Simulation summary

Compound	System	Method	Remark	Result
amorphous In₂O₃ (a-In₂O₃)	In atom (neighbours O at 2.12, 2.13, 2.14, 2.15 and 2.25 Å; nearest metal In at 3.23 Å; 2.0 Å from the defect) at an O vacancy (charge +2; the missing O was bonded to 4 In; nearest metals In at 2.0 Å, In at 2.4 Å, In at 2.5 Å, In at 2.7 Å and In at 3.2 Å)	r2SCAN	such values missed their lab check, which had only other elements; a learned potential made the glass; includes a lasting rearrangement of the glass	¹¹⁵In quadrupolar coupling constant C_Q -193 MHz; quadrupole asymmetry parameter η 0.87
amorphous In-Zn oxide (In:Zn = 5:1)	In atom (bonded to 6 O; 3.60 Å from the defect) at an O vacancy holding one H (charge +1; as H on metal; the missing O was bonded to 3 In and 1 Zn; nearest metals In at 2.0 Å, Zn at 2.5 Å, In at 2.6 Å, In at 2.8 Å and In at 3.0 Å)	HSE06 on r2SCAN geometries	such values missed their lab check, which had only other elements; a learned potential made the glass; the sign means little, as η is near 1	¹¹⁵In quadrupolar coupling constant C_Q -215 MHz
non-crystalline In–Ga–Zn oxide with [In]:[Ga]:[Zn] = 3:2:1	In atom (neighbours O at 2.10, 2.16, 2.17 and 2.21 Å; H at 1.81 Å; nearest metal In at 3.26 Å; 1.81 Å from the defect) at an O vacancy holding two H (charge 0; as two H on metals; the missing O was bonded to 2 In, 1 Ga and 1 Zn; nearest metals Zn at 1.9 Å, Ga at 2.1 Å, In at 2.5 Å, In at 3.1 Å and In at 3.6 Å)	LAK on r2SCAN geometries	such values missed their lab check, which had only other elements; a learned potential made the glass	¹¹⁵In quadrupolar coupling constant C_Q 357 MHz; quadrupole asymmetry parameter η 0.43
amorphous In-Ga oxide (In:Ga = 2:1)	In atom (with a share of the trapped electrons; neighbours O at 2.14, 2.16, 2.23 and 2.24 Å; nearest metal In at 2.90 Å; 1.81 Å from the defect) at an O vacancy (charge 0; the missing O was bonded to 2 In and 1 Ga; nearest metals In at 1.5 Å, In at 1.8 Å, Ga at 1.9 Å, Ga at 3.5 Å and In at 3.6 Å)	HSE06 on r2SCAN geometries	such values missed their lab check, which had only other elements; a learned potential made the glass	¹¹⁵In quadrupolar coupling constant C_Q 290 MHz; quadrupole asymmetry parameter η 0.40
non-crystalline In–Ga–Zn oxide with [In]:[Ga]:[Zn] = 2:2:1	In atom (with a share of the trapped electrons; neighbours O at 2.12, 2.16, 2.23, 2.29 and 2.41 Å; nearest metal In at 2.87 Å; 3.69 Å from the defect) at interstitial H (charge -1; as a hydroxyl; nearest metals Ga at 2.6 Å, In at 2.6 Å, Ga at 2.6 Å, In at 2.7 Å and Ga at 3.1 Å)	LAK on r2SCAN geometries	such values missed their lab check, which had only other elements; a learned potential made the glass; it may ionize in a larger cell; metals trap two of the electrons, and in HSE06 such forms are almost never as stable as charge +1; the sign means little, as η is near 1	¹¹⁵In quadrupolar coupling constant C_Q 203 MHz; quadrupole asymmetry parameter η 0.87
a-In-Zn-O (cation ratio In:Zn = 1:1)	In atom (bonded to 5 O; 2.51 Å from the defect) at interstitial H (charge +1; as a hydroxyl; nearest metals In at 2.5 Å, In at 2.6 Å, In at 2.9 Å, In at 3.2 Å and Zn at 3.2 Å)	HSE06 on r2SCAN geometries	such values missed their lab check, which had only other elements; a learned potential made the glass; includes a lasting rearrangement of the glass	¹¹⁵In quadrupolar coupling constant C_Q 247 MHz
low-density non-crystalline InGaZnO₄ (mass density 5.53 g/cm³)	In atom (bonded to 4 O; 3.39 Å from the defect) at an O vacancy (charge 0; the missing O was bonded to 1 In, 1 Ga and 1 Zn; nearest metals Zn at 2.2 Å, In at 2.2 Å, Ga at 2.6 Å, Zn at 3.2 Å and Zn at 3.3 Å)	HSE06 on r2SCAN geometries	such values missed their lab check, which had only other elements; a learned potential made the glass; it may ionize in a larger cell; the sign means little, as η is near 1	¹¹⁵In quadrupolar coupling constant C_Q -307 MHz
non-crystalline In–Ga–Zn oxide with [In]:[Ga]:[Zn] = 4:1:1	In atom (with a share of the trapped electrons; neighbours O at 2.13, 2.18 and 2.21 Å; nearest metal In at 2.74 Å; 2.69 Å from the defect) at interstitial H (charge -1; as a hydroxyl; nearest metals Ga at 2.5 Å, In at 2.6 Å, In at 2.7 Å, Ga at 2.8 Å and In at 3.1 Å)	HSE06 on r2SCAN geometries	such values missed their lab check, which had only other elements; a learned potential made the glass; metals trap two of the electrons, and in HSE06 such forms are almost never as stable as charge +1; includes a lasting rearrangement of the glass	¹¹⁵In quadrupolar coupling constant C_Q 382 MHz; quadrupole asymmetry parameter η 0.40
amorphous In-Ga-Zn oxide (In:Ga:Zn = 2:1:1)	In atom (with a share of the trapped electrons; neighbours O at 2.04, 2.08, 2.20 and 2.22 Å; nearest metal Zn at 2.64 Å; 2.11 Å from the defect) at an O vacancy (charge 0; the missing O was bonded to 3 In and 1 Zn; nearest metals Zn at 1.7 Å, In at 2.1 Å, In at 2.1 Å, In at 2.6 Å and In at 3.5 Å)	r2SCAN	such values missed their lab check, which had only other elements; a learned potential made the glass	¹¹⁵In quadrupolar coupling constant C_Q 211 MHz; quadrupole asymmetry parameter η 0.16
a-In-Zn-O (cation ratio In:Zn = 2:1)	In atom (bonded to 5 O; 3.65 Å from the defect) at an O vacancy holding one H (charge -1; as H on metal; the missing O was bonded to 3 In and 1 Zn; nearest metals Zn at 1.8 Å, In at 1.8 Å, In at 2.2 Å, Zn at 2.9 Å and In at 3.2 Å)	r2SCAN	such values missed their lab check, which had only other elements; a learned potential made the glass; it may ionize in a larger cell; metals trap two of the electrons, and in HSE06 such forms are almost never as stable as charge +1	¹¹⁵In quadrupolar coupling constant C_Q 204 MHz; quadrupole asymmetry parameter η 0.86
non-crystalline In–Ga–Zn oxide with [In]:[Ga]:[Zn] = 5:1:3	In atom (bonded to 5 O at 2.05 to 2.29 Å), quenched structure 2, no defects	LAK on r2SCAN geometries	such values missed their lab check, which had only other elements; a learned potential made the glass	¹¹⁵In quadrupolar coupling constant C_Q -276 MHz
amorphous In-Ga-Zn oxide (In:Ga:Zn = 5:1:6)	In atom (bonded to 6 O; 3.79 Å from the defect) at an O vacancy holding two H (charge +2; as one H on metal and a hydroxyl; the missing O was bonded to 1 In, 1 Ga and 1 Zn; nearest metals Zn at 1.7 Å, Ga at 2.0 Å, In at 2.8 Å, Zn at 3.3 Å and Zn at 3.3 Å)	HSE06 on r2SCAN geometries	such values missed their lab check, which had only other elements; a learned potential made the glass	¹¹⁵In quadrupolar coupling constant C_Q -140 MHz
amorphous In-Zn oxide (In:Zn = 1:3)	In atom (bonded to 5 O; 2.54 Å from the defect) at an O vacancy holding two H (charge +2; as one H on metal and a hydroxyl; the missing O was bonded to 3 In and 1 Zn; nearest metals Zn at 2.1 Å, In at 2.1 Å, In at 2.2 Å, In at 2.7 Å and Zn at 2.8 Å)	r2SCAN	such values missed their lab check, which had only other elements; a learned potential made the glass	¹¹⁵In quadrupolar coupling constant C_Q 144 MHz; quadrupole asymmetry parameter η 0.60
non-crystalline In–Ga–Zn oxide with [In]:[Ga]:[Zn] = 3:1:1	In atom (bonded to 6 O; 3.61 Å from the defect) at interstitial H (charge -1; as H on metal; nearest metals Zn at 1.7 Å, In at 1.9 Å, Zn at 2.3 Å, In at 2.7 Å and In at 3.3 Å)	r2SCAN	such values missed their lab check, which had only other elements; a learned potential made the glass; usually not the lowest form at this charge; includes a lasting rearrangement of the glass	¹¹⁵In quadrupolar coupling constant C_Q 113 MHz; quadrupole asymmetry parameter η 0.28
non-crystalline In–Ga–Zn oxide with [In]:[Ga]:[Zn] = 10:1:1	In atom (bonded to 5 O; 3.51 Å from the defect) (the lower in coupling of 2 such) at interstitial H (charge +1; as a hydroxyl; nearest metals In at 2.5 Å, In at 2.7 Å, Zn at 2.7 Å, In at 2.9 Å and In at 3.1 Å)	LAK on r2SCAN geometries	such values missed their lab check, which had only other elements; a learned potential made the glass	¹¹⁵In quadrupolar coupling constant C_Q -242 MHz
non-crystalline In–Ga–Zn oxide with [In]:[Ga]:[Zn] = 3:1:2	In atom (bonded to 5 O; 3.59 Å from the defect) at interstitial H (charge -1; as a hydroxyl; nearest metals Ga at 2.4 Å, In at 2.6 Å, In at 2.7 Å, Zn at 3.3 Å and In at 3.6 Å)	r2SCAN	such values missed their lab check, which had only other elements; a learned potential made the glass; it may ionize in a larger cell; metals trap two of the electrons, and in HSE06 such forms are almost never as stable as charge +1	¹¹⁵In quadrupolar coupling constant C_Q -209 MHz; quadrupole asymmetry parameter η 0.38
amorphous In-Ga-Zn oxide (In:Ga:Zn = 2:3:1)	In atom (bonded to 5 O and 1 H; to 6 O without the defect; 1.97 Å from the defect) at an O vacancy holding two H (charge +2; as one H on metal and a hydroxyl; the missing O was bonded to 1 In and 2 Ga; nearest metals Ga at 2.0 Å, In at 2.0 Å, Ga at 2.5 Å, Zn at 3.5 Å and Ga at 3.5 Å)	HSE06 on r2SCAN geometries	such values missed their lab check, which had only other elements; a learned potential made the glass	¹¹⁵In quadrupolar coupling constant C_Q 219 MHz
a-In-Ga-O (cation ratio In:Ga = 1:1)	In atom (bonded to 6 O at 2.10 to 2.55 Å), quenched structure 4, no defects	r2SCAN with semicore states	such values missed their lab check, which had only other elements; a learned potential made the glass; the sign means little, as η is near 1	¹¹⁵In quadrupolar coupling constant C_Q 153 MHz
a-In-Ga-O (cation ratio In:Ga = 3:1)	In atom (bonded to 6 O; to 5 O without the defect; 2.82 Å from the defect) at interstitial H (charge -1; as a hydroxyl; nearest metals In at 2.5 Å, In at 2.5 Å, In at 2.8 Å, In at 3.0 Å and In at 3.1 Å)	HSE06 on r2SCAN geometries	such values missed their lab check, which had only other elements; a learned potential made the glass; it may ionize in a larger cell; metals trap two of the electrons, and in HSE06 such forms are almost never as stable as charge +1; includes a lasting rearrangement of the glass	¹¹⁵In quadrupolar coupling constant C_Q -417 MHz
non-crystalline In–Ga–Zn oxide with [In]:[Ga]:[Zn] = 4:2:3	In atom (bonded to 6 O at 2.08 to 2.58 Å), quenched structure 3, no defects	r2SCAN with semicore states	such values missed their lab check, which had only other elements; a learned potential made the glass	¹¹⁵In quadrupolar coupling constant C_Q -135 MHz
non-crystalline In–Ga–Zn oxide with [In]:[Ga]:[Zn] = 1:2:1	In atom (bonded to 5 O; 3.50 Å from the defect) at interstitial H (charge -1; as H on metal; nearest metals Ga at 1.6 Å, Ga at 2.4 Å, Ga at 2.7 Å, Ga at 2.8 Å and Zn at 3.4 Å)	HSE06 on r2SCAN geometries	such values missed their lab check, which had only other elements; a learned potential made the glass; usually not the lowest form at this charge; the sign means little, as η is near 1	¹¹⁵In quadrupolar coupling constant C_Q -268 MHz